Simulation summary

low-density amorphous InGaZnO4 (4.75 g/cm³), Ga atom (neighbours O at 1.83, 1.86 and 1.91 Å; nearest metal Ga at 3.18 Å; 2.68 Å from the defect) with the most spin in its sphere at an O vacancy holding one H (charge 0; as H on metal; the missing O was bonded to 2 Ga and 1 Zn; nearest metals Zn at 1.7 Å, Ga at 1.7 Å, Ga at 2.7 Å, Ga at 3.6 Å and In at 3.8 Å) by r2SCAN (remark: a learned potential made the glass; it may ionize in a larger cell; this form is never the stable one in HSE06) -> integrated s spin density within the atom's PAW sphere 0.095 electrons, p-orbital spin population in the atom's PAW sphere 0.076 electrons, d component of the site-projected spin magnetisation (PAW sphere) 0.007 electrons